pristine Ru(10-10), reaction [C5H14NSi]* + Ru(EtCp)2 → EtCp* + [C5H14NSi]Ru(EtCp)* (Ru(EtCp)2 = bis(ethylcyclopentadienyl)ruthenium) at a full inhibitor layer of (dimethylamino)trimethylsilane (bound by SiMe3(NMe2) → SiC5H14N* + ½ H2; 2.2 per nm²), 0.92 nm² periodic slab, gas held at 10 Pa by transition-state theory on optB88-vdW//r2SCAN+rVV10 (remark: not checked against measurements; from a constrained structure, not a true saddle; its electronic state is in doubt; r2SCAN+rVV10's magnetism here may be an artefact; the final products' energy is unknown; with estimated vibrations) → log10 of the net rate per site in s⁻¹, ignoring competing reactions (150 °C) -42.6, log10 of the net rate per site in s⁻¹, ignoring competing reactions (250 °C) -34.1, log10 of the net rate per site in s⁻¹, ignoring competing reactions (350 °C) -28.7
bare W(110), reaction Mo(cht)(CO)3 → C10H7MoO3* + H* (by C-H scission; Mo(cht)(CO)3 = tricarbonyl(cycloheptatriene)molybdenum) at a full inhibitor layer of 3-hexyne (bound by hexyne → C6H9* + ½ H2; 3.4 per nm²), 1.48 nm² cell, gas at 10 Pa by transition-state theory on optB88-vdW//r2SCAN+rVV10 (remark: not checked against measurements; assumes that the H is carried off; from a constrained structure, not a true saddle; the top may be a constrained point on the way into the layer; with estimated vibrations) → log10 of the net rate per site in s⁻¹, ignoring competing reactions (150 °C) -31.4, log10 of the net rate per site in s⁻¹, ignoring competing reactions (250 °C) -26.3, log10 of the net rate per site in s⁻¹, ignoring competing reactions (350 °C) -22.8
hydroxylated monoclinic ZrO2(-111), with 4.5 bridging OH per nm², carrying the product of O-H* + Ru(EtCp)(dmpd) → O-Ru(EtCp)* + Hdmpd, reaction Ru(EtCp)* + H2 → RuH(EtCp)* + H* (with that H on an atom that held the fragment), 1.33 nm² periodic slab, gas held at 10 Pa by transition-state theory on ωB97M-V//r2SCAN+rVV10 (remark: not checked against measurements; a barrierless path may exist; includes a rearrangement of the surface; the adsorbed and transition states count from slightly different forms of the surface; the product can fall back, so it assumes a further step that takes 1 s; the reference surface relaxed to a lower form; the surface rearranged as it relaxed; with estimated vibrations) → log10 of the net rate per site in s⁻¹, ignoring competing reactions (150 °C) -2.4, log10 of the net rate per site in s⁻¹, ignoring competing reactions (250 °C) -1.9, log10 of the net rate per site in s⁻¹, ignoring competing reactions (350 °C) -3.2, log10 of the net rate per site in s⁻¹, ignoring competing reactions (450 °C) -4.2
non-crystalline Al2O3 with 7.2 surface OH groups per square nanometer, reaction Ru(acac)2(CO)2 → Ru(acac)2(CO)* + CO (Ru(acac)2(CO)2 = bis(acetylacetonato)dicarbonylruthenium), 2.22 nm² periodic slab, gas held at 10 Pa by transition-state theory on r2SCAN+rVV10 (remark: this method missed its lab check on sticking probabilities; a higher saddle may lie on the way; an unconfirmed saddle; an upper limit; one patch of a glass that a learned potential made; the slab has a lower form; with estimated vibrations) → log10 of the net rate per site in s⁻¹, ignoring competing reactions (150 °C) -11.4, log10 of the net rate per site in s⁻¹, ignoring competing reactions (250 °C) -9.7, log10 of the net rate per site in s⁻¹, ignoring competing reactions (350 °C) -8.7, log10 of the net rate per site in s⁻¹, ignoring competing reactions (450 °C) -7.9